cubic BN, Vac_N-O_N complex, charge +1, spin 1/2, about Cs symmetry, nucleus: B with 4 N at 1.54 to 1.57 Å, 3.92 Å from the atom with the most spin, mean of 2 alike
functional: HSE06
remark: this charge is never the stable one
e²qQ/h for ¹¹B: -0.06 MHz
Voronoi spin population of the atom: 0.009 electrons
integrated s spin density inside the atomic PAW sphere: 0.001 electrons
PAW-sphere p spin population of the atom: 0.006 electrons